DFT results

formula; case; functional; remark; F 1s CLS w.r.t. the C-bound F site of gas-phase H(hfac) (heavy-neighbour distance 1.34 Å) [eV]
amorphous Al2O3 with a surface OH density of 7.2 nm⁻²; "F atom (bonded to C; one of 6 alike) of intact adsorbed hexafluoroacetylacetone (enol), 0.90 nm⁻² coverage"; HSE06 ΔSCF on r2SCAN+rVV10 geometries; "not checked against measurements; one small patch, and a learned potential made the glass; the surface is metastable, as it has a lower form"; -0.91